Computed values

DFT-r2SCAN run on AgAl₃As₂Se₂ (P4̄m2, No. 115) finished: density = 4.34 g/cc, ΔE vs. competing phases = 19 meV/atom, atomisation energy per atom = 3.72 eV/atom
DFT-r2SCAN run on ZnInON (P3m1) finished: density = 6.28 g/cc, ΔE vs. competing phases = 60 meV/atom, atomisation energy per atom = 3.68 eV/atom
DFT-r2SCAN run on Sr₃Ir(CN)₃ (P6₃/m, No. 176) finished: density = 4.78 g/cc, ΔE vs. competing phases = -75 meV/atom, atomisation energy per atom = 5.75 eV/atom
DFT-PBEsol run on Pd₂InTe (P6̄m2, No. 187) finished: density = 9.38 g/cc, ΔE vs. competing phases = 46 meV/atom, electronic density of states at the Fermi level N(EF) = 0.55 per eV per atom
DFT-r2SCAN run on Ba₄PtO₆ (R3̄c, No. 167) finished: density = 7.25 g/cc, ΔE vs. competing phases = -27 meV/atom, atomisation energy per atom = 5.17 eV/atom
DFT-r2SCAN run on rammelsbergite (nickel diarsenide) (Pnnm, No. 58) finished: density = 7.10 g/cc, ΔE vs. competing phases = -55 meV/atom, atomisation energy per atom = 3.73 eV/atom, electronic density of states at the Fermi level N(EF) = 0.39 per eV per atom; vs observed: density 7.1 g/cm³ (rammelsbergite, specific gravity)
r2SCAN+rVV10 run on Pa₂Os (I4/mcm, No. 140) finished: density = 16.60 g/cc, ΔE vs. competing phases = 35 meV/atom, atomisation energy per atom = 7.71 eV/atom, electronic density of states at the Fermi level N(EF) = 1.21 per eV per atom
r2SCAN+rVV10 run on AgInSiSe₄ (I4̄, No. 82) finished: density = 5.30 g/cc, ΔE vs. competing phases = -3 meV/atom, atomisation energy per atom = 3.58 eV/atom
DFT-r2SCAN run on HfTa₃C₄ (Cmmm, No. 65) finished: density = 14.01 g/cc, ΔE vs. competing phases = -1 meV/atom, atomisation energy per atom = 8.38 eV/atom, electronic density of states at the Fermi level N(EF) = 0.29 per eV per atom
r2SCAN+rVV10 run on LiErCl4 (P2/c) finished: density = 3.73 g/cc, ΔE vs. competing phases = 8 meV/atom
DFT-r2SCAN run on SrLaMnSbO₆ (Pc, No. 7) finished: density = 6.28 g/cc, ΔE vs. competing phases = 33 meV/atom, atomisation energy per atom = 5.48 eV/atom
DFT-r2SCAN run on Zr₂Zn (I4/mcm, No. 140) finished: density = 6.87 g/cc, ΔE vs. competing phases = 4 meV/atom, electronic density of states at the Fermi level N(EF) = 0.77 per eV per atom